1. La/Ta co-doped tetragonal ZrO₂ (P42/nmc) with 3.12% La and 3.12% Ta on the cation sites, zero external stress, random alloy modelled by one Zr₃₀LaTaO₆₄ SQS: r²SCAN (remark: the same calculation in r2SCAN+rVV10 missed its lab check) total energy difference with respect to the polar Pca2_1 polymorph 25.7 meV per formula unit
2. antipolar Pbca HfO₂ doped with 6.25 cat.% Ce that successively fills adjacent cation planes perpendicular to the b axis of the polar phase, no external stress, supercell composition Hf₃₀Ce₂O₆₄: r2SCAN+rVV10 (remark: not checked against measurements) total energy difference with respect to the polar Pca2_1 polymorph -16.5 meV per formula unit